First-principles data

According to r2SCAN with independent particles and HSE06's gap, at long wavelengths, LuNbO3 (space group Ima2) has a long-wave birefringence by independent particles of 0.669 and a long-wave refractive index by independent particles of 2.59.
According to phonons at Γ and the response to a field (r2SCAN+rVV10), Mg3CdSb8 (space group C222) (temperature: 900, bands: hse06, carriers: electrons, doping: 19) has a static permittivity, as AMSET was given it of 18.7 and a polar phonon's effective energy of 16 meV.
According to r2SCAN, the (001) surface of Mg6Pd3Sn (space group P4/mmm) has a surface energy of 0.49 J/m².
According to r2SCAN, perovskite MnVO3 (space group Pnma) has a shear modulus of 99 GPa and a Young's modulus of 257 GPa.
According to Eliashberg theory (on r2SCAN's linear response, with PBEsol's spin-orbit correction), InPb2 (space group P-3m1) (spin-orbit: if heavy) has a superconducting temperature by isotropic Eliashberg theory of 8.1 K, a superconducting temperature by anisotropic Eliashberg theory in r2SCAN, with any correction for spin-orbit coupling of 8.2 K, an electron-phonon coupling λ of 2.46, a logarithmic mean energy of the phonons that couple in r2SCAN, with any correction for spin-orbit coupling of 3.7 meV, a Sommerfeld coefficient γ in r2SCAN, with any correction for spin-orbit coupling of 12.64 mJ/(mol K²) and a London penetration depth without defects in r2SCAN, with any correction for spin-orbit coupling of 49 nm.
According to r2SCAN, RuIr3BeSi2 (space group Pnma) has a formation energy of -0.64 eV per atom.
At the r2SCAN level, the (101) surface of GaGeSi3As (space group P212121) shows a surface energy of 1.17 J/m².
According to r2SCAN+rVV10, the (0001) surface of 2H-MoSe2 has an ionization energy of 5.36 eV.
According to r2SCAN, the (110) surface of Nb7Bi (space group Im-3m) has a surface energy of 1.84 J/m².
At the r2SCAN level, Ca5Ir3O12 (space group P-62m) shows a transmittance of daylight through a film 10 nm thick of 76 %, a plasmonic quality −ε1/ε2 at 633 nm of 0.00, a reflectance at 633 nm of 19 %, a contrast of the reflectance between polarisations at 633 nm of 3 points, a mean ε2 of the transitions between bands from 800 to 2500 nm of 1.1 and a mean absorption of a small sphere in water from 700 to 1350 nm of 2.0 μm² per μm³.
At the r2SCAN level, Mo2Tc (space group P-3m1) shows a logarithmic mean energy of the phonons that couple in r2SCAN of 16.0 meV, a London penetration depth without defects in r2SCAN of 41 nm, a coherence length without defects in r2SCAN of 11 nm, a spread of the superconducting gap over the Fermi surface in r2SCAN of 30 % and a product of λ and the phonons' mean square energy in r2SCAN of 510 meV².
According to r2SCAN+U, Ba2NiUO6 (space group Fm-3m) has a shear modulus of 59 GPa and a Young's modulus of 153 GPa.
At the r2SCAN level, AlSi2 (space group I41/amd) shows a magnetic moment of 0.00 μB per atom.
At the r2SCAN level, InN (space group R3m) shows a magnetic moment of 0.00 μB per atom.
At the strained cells' levels (r2SCAN, without spin-orbit coupling) level, Cd2AsP (space group P21/c) (temperature: 900, bands: hse06, carriers: electrons, doping: 19) shows an electrons' deformation potential of 2.9 eV.
According to r2SCAN+rVV10, VSbO5 (space group C2/c) has a formation energy of -2.02 eV per atom.
According to r2SCAN, ZnBe7O8 (space group P-4m2) has a magnetic moment of 0.00 μB per atom.
According to r2SCAN, VO2 (space group I-4m2) has a largest atomic moment of 0.76 μB, a magnetisation of 0.00 T, a size of the spin polarisation at Fermi level of 0.00 % and a lead of parallel spins over the best other order of -15 meV per magnetic atom.
At the PBEsol level, Ti4Ta11 (space group C2/m) shows a calculated band gap of 0.00 eV.
According to r2SCAN, GeSe (space group C2/m) has a shear modulus of 7 GPa and a Young's modulus of 18 GPa.
According to r2SCAN, Pd2Ag11Zn7 (space group P4/mmm) has a phonon-limited resistivity at 300 K along the best direction in r2SCAN of 8.12 μΩ cm, a ratio of the highest to the lowest resistivity by direction in r2SCAN of 1.06, a phonon-limited resistivity at 77 K by Ziman's formula in r2SCAN of 1.74 μΩ cm, a rise of the phonon-limited resistivity with temperature at 300 K in r2SCAN of 0.345 % per K, a Drude lifetime of the electrons at 300 K in r2SCAN of 11.4 fs and a plasma energy in r2SCAN of 7.13 eV.
At the r2SCAN level, LaRhPdSn2 (space group P21/m) shows a formation energy of -0.85 eV per atom.
At the revTPSS level, Sr2La (space group P4/nmm) shows a volume of 47.1 Å³ per atom.
According to r2SCAN, BeSiB2As4 (space group I-4) has an electronic permittivity by r2SCAN of 10.10.